First-principles data

Crystal  Space group  Method  Bulk modulus [GPa]
AgBiS4Zr  No. 74  r²SCAN  63
MnO8P2Sn  No. 11  r²SCAN+U  44